- am-InGaZnO4, O atom (bonded to 1 In and 2 Ga; 3.13 Å from the defect) at an O vacancy (charge +2; the missing O was bonded to 2 Ga and 1 Zn; nearest metals Ga at 1.6 Å, Zn at 1.9 Å, Zn at 2.5 Å, Ga at 2.8 Å and Zn at 3.1 Å): HSE06 on r²SCAN geometries (remark: such values missed their lab check; a learned potential made the glass; includes a lasting rearrangement of the glass) ¹⁷O quadrupolar coupling constant C_Q 5.63 MHz